Computed values

Crystal	System	Method	Remark	Length of the S–Ge bond [Å]	S–Si bond length to the adsorbate [Å]
SH/H-terminated Ge(100)-(2×1) (one of each per dimer, all SH on the same side of the dimer row)	surface S atom (bonded to Ge, and to Si of the adsorbate; 0.1 Å above the adsorbate-free surface's top heavy atom) beside the adsorbed product of the step S-H* + SiH3(NiPr2) → S-SiH3* + HNiPr2, surface coverage 0.78 nm⁻²	r2SCAN+rVV10	the product may have lower forms	2.26	2.13